Calculated properties

Al2In2NP3 (Cm) by WC (remark: doubtful: it includes the strain energy of another functional's geometry) → energy of mixing from In4NP3 and Al4NP3 in the Cm structure 46.68 meV/atom
InAl₃NP₃ (Cm, No. 8) by vdW-DF-cx (remark: doubtful: it includes the strain energy of another functional's geometry) → energy of mixing from In4NP3 and Al4NP3 in the Cm structure -27.03 meV/atom